{"compound": "gamma-gallium(II) selenide", "space_group": "R3m, No. 160", "system": "uniaxial strain ε = -2% along [1-100]", "method": "r2SCAN+D3(BJ)", "strain energy [meV atom⁻¹]": 2.978, "σ (uniaxial, tension positive) [GPa]": -1.948}
{"compound": "MgGeN2 (magnesium germanium nitride)", "space_group": "R-3m, No. 166", "system": "+1.5% equibiaxial strain in (10-10)", "method": "DFT-PBEsol", "strain energy [meV atom⁻¹]": 5.636, "mean in-plane normal stress in the tension-positive convention [GPa]": 6.266}
{"compound": "W2MoS6", "space_group": "Cm", "system": "+2.4% biaxial strain in the (001) plane", "method": "PET-OMat-S+D3(BJ) (machine-learned potential)", "strain energy [meV atom⁻¹]": 8.158, "mean in-plane normal stress in the tension-positive convention [GPa]": 2.913}
{"compound": "Al2WZn", "space_group": "I-4m2, No. 119", "system": "(001) biaxial strain, ε∥ = +2%, ε⊥ = 0", "method": "hybrid DFT (HSE06)", "strain energy [meV atom⁻¹]": 14.18, "mean in-plane normal stress in the tension-positive convention [GPa]": 7.412}
{"compound": "In2GaAlP4", "space_group": "Cm", "system": "-3.6% biaxial strain in the (100) plane", "method": "DFT (r2SCAN)", "strain energy [meV atom⁻¹]": 32.79, "mean in-plane normal stress in the tension-positive convention [GPa]": -6.652}
{"compound": "AsIn4P2Sb", "space_group": "P3m1, No. 156", "system": "-1% equibiaxial strain in (0001)", "method": "WC", "strain energy [meV atom⁻¹]": 2.563, "mean in-plane normal stress in the tension-positive convention [GPa]": -1.219}
{"compound": "FeSi-type AlPt", "system": "[110], [001] shear strain component = +0.75%", "method": "EAM (force field)", "strain energy [meV atom⁻¹]": 0.055, "shear stress [GPa]": 0.159}
{"compound": "high-pressure δ-vanadium(V) oxide", "system": "[001], [010] shear strain component = +4.5%", "method": "DFT (r2SCAN)", "strain energy [meV atom⁻¹]": 2.681, "shear stress [GPa]": 1.937}